r²SCAN run on WMoRuCo5 in C2, -1.6% uniaxial strain along [010] finished: longest distance from Ru to its first shell of neighbours = 2.622 Å, mean transverse strain = 0.426 %
r²SCAN run on Ru4CoIr7 in C2, #5, uniaxial strain ∥ [010]: -3.6% finished: longest distance from Ru to its first shell of neighbours = 2.715 Å, mean transverse strain = 0.815 %
r²SCAN run on TiWRu3Co2Ni in I212121, at 2 GPa finished: longest distance from Ru to its first shell of neighbours = 2.683 Å, change in volume = -0.713 %
r²SCAN run on IrRu5 in Cmmm, #65, at p = 6 GPa finished: longest distance from Ru to its first shell of neighbours = 2.679 Å, change in volume = -1.669 %
r²SCAN run on TiRuSi in Pnma, #62, uniaxial strain ∥ [010]: +2% finished: longest distance from Ru to its first shell of neighbours = 2.409 Å, mean transverse strain = -0.654 %
r²SCAN run on CrIr3Ru2 in Amm2, #38, uniaxial strain ∥ [010]: -1.5% finished: longest distance from Ru to its first shell of neighbours = 2.737 Å, mean transverse strain = 0.346 %
r²SCAN run on Ru4Rh2NiAl7 in C2/m, #12, at p = 6 GPa finished: longest distance from Ru to its first shell of neighbours = 2.966 Å, change in volume = -2.619 %
r²SCAN run on ordered RuGe0.5Si0.5 in P21, #4, +1.2% isotropic strain within the (010) plane finished: longest distance from Ru to its first shell of neighbours = 2.974 Å, strain normal to the (010) plane = -1.234 %
GGA-PBEsol run on RuCo2Ni in Cm, #8, at p = 8 GPa finished: longest distance from Ru to its first shell of neighbours = 2.517 Å, change in volume = -3.081 %
r²SCAN run on MoRu2 in C2/m, #12, uniaxial strain ∥ [100]: +3% finished: longest distance from Ru to its first shell of neighbours = 2.888 Å, mean transverse strain = -0.778 %
r²SCAN run on SrRuO3 in Imma, #74, +1% isotropic strain within the (010) plane finished: longest distance from Ru to its first shell of neighbours = 2.011 Å, strain normal to the (010) plane = -0.623 %
r²SCAN run on Ru3Ni3Ge2Si2 in Cm, #8, +1% isotropic strain within the (010) plane finished: longest distance from Ru to its first shell of neighbours = 3.287 Å, strain normal to the (010) plane = -0.988 %